Computed values

Fe2CoNi5 (Cmmm)
functional: PBEsol
mixing enthalpy with respect to Cmmm Co3Ni5 and Cmmm Fe3Ni5: -35.89 meV atom⁻¹
isotropic Poisson ratio (VRH): 0.282
polycrystalline longitudinal elastic wave velocity v_l: 6.500 km/s
v_t (polycrystal): 3.579 km/s
Debye characteristic temperature from elastic data: 540.9 K